1. ordered Ge0.5Si0.5As in Cm, no. 8: r²SCAN volume 46 Å³ per atom
2. Cu4Ge2HI4Cl in P-3m1, no. 164: HSE06+D3 volume 24 Å³ per atom
3. Al3O3N in R-3m: r²SCAN volume 9 Å³ per atom
4. C17H50Br in P1, no. 1: r2SCAN+rVV10 volume 9 Å³ per atom